Computed values

Within ωB97M-V//ωB97X-D3(BJ), the gas-phase dissociative ionization e⁻ + AlMe2(OAc) → AlMe2⁺ + OAc + 2 e⁻ (remark: not checked against measurements) is found to have a thermochemical onset at 0 K of 12.15 eV.

the gas-phase ion-pair formation e⁻ + Nb(O)Me3 → NbMe3⁺ + O⁻ + e⁻ was studied in PBE0-D3(BJ)//ωB97X-D3(BJ) (remark: not checked against measurements), where its thermochemical onset at 0 K equals 12.84 eV.

the gas-phase dissociative ionization e⁻ + SiF(NHMe) → Si(NHMe)⁺ + F + 2 e⁻ was studied in ωB97M-V//ωB97X-D3(BJ) (remark: not checked against measurements), where its thermochemical onset at 0 K equals 12.83 eV.

Within r²SCAN-D4//ωB97X-D3(BJ), the gas-phase dissociative electron attachment e⁻ + Cu(acac)(OH2) → Cu(OH2) + acac⁻ (acac: acetylacetonato) (remark: not checked against measurements) is found to have a thermochemical onset at 0 K of 1.23 eV.

Within B2GP-PLYP-D3(BJ)//ωB97X-D3(BJ), the gas-phase dissociative electron attachment e⁻ + Zr(MeCp)Me → Zr(MeCp) + CH3⁻ (remark: not checked against measurements; a ground state's spin is unsure; an electronic state is unsure) is found to have a thermochemical onset at 0 K of 3.35 eV.

the gas-phase dissociative ionization e⁻ + toluene → CH2Ph⁺ + H + 2 e⁻ was studied in ωB97M-V//ωB97X-D3(BJ), where its thermochemical onset at 0 K equals 11.00 eV.

Within r²SCAN-D4//ωB97X-D3(BJ), the gas-phase dissociative ionization e⁻ + PH2Me → PH2 + CH3⁺ + 2 e⁻ (remark: not checked against measurements) is found to have a thermochemical onset at 0 K of 12.90 eV.

Within r²SCAN-D4//ωB97X-D3(BJ), the gas-phase DI process e⁻ + SiCl(NH2)3 → 2e⁻ + SiCl(NH2)2⁺ + NH2 (remark: not checked against measurements) is found to have a thermochemical onset at 0 K of 10.74 eV.

Within PBE0-D3(BJ)//ωB97X-D3(BJ), the gas-phase dissociative ionization e⁻ + Mg(NEt2)(OH) → Mg(NEt2)⁺ (rearranged) + OH + 2 e⁻ (remark: not checked against measurements) is found to have a thermochemical onset at 0 K of 11.11 eV.

Within PBE0-D3(BJ)//ωB97X-D3(BJ), the gas-phase dissociative electron attachment e⁻ + Hf(NH2)(NMe2) → Hf(NMe2) + NH2⁻ (remark: not checked against measurements) is found to have a thermochemical onset at 0 K of 3.79 eV.

Within CCSD(T)//ωB97X-D3(BJ), the reaction TaO2(OH)(g) + e⁻ → TaO2(g) + OH⁻(g) (remark: not checked against measurements) is found to have a thermochemical onset at 0 K of 3.14 eV.

Within r²SCAN-D4//ωB97X-D3(BJ), the gas-phase dissociative electron attachment e⁻ + SiH2(NiPr2) → SiH(NiPr2)⁻ + H (remark: not checked against measurements) is found to have a thermochemical onset at 0 K of 2.05 eV.

Within ωB97M-V//ωB97X-D3(BJ), the gas-phase dissociative electron attachment e⁻ + SiF2(NH3) → SiF2⁻ + NH3 (remark: not checked against measurements) is found to have a thermochemical onset at 0 K of 0.42 eV.

Within B2GP-PLYP-D3(BJ)//ωB97X-D3(BJ), the gas-phase dissociative ionization e⁻ + GeH3Et → GeH2Et⁺ + H + 2 e⁻ (remark: not checked against measurements) is found to have a thermochemical onset at 0 K of 10.65 eV.

the gas-phase DI process e⁻ + SnCl(OH)3 → 2e⁻ + SnCl(OH)2⁺ + OH was studied in B2GP-PLYP-D3(BJ)//ωB97X-D3(BJ) (remark: not checked against measurements), where its thermochemical onset at 0 K equals 11.94 eV.

Within B2GP-PLYP-D3(BJ)//ωB97X-D3(BJ), the gas-phase dissociative electron attachment e⁻ + SnCl2(OiPr) → SnCl(OiPr)⁻ + Cl (remark: not checked against measurements) is found to have a thermochemical onset at 0 K of 0.65 eV.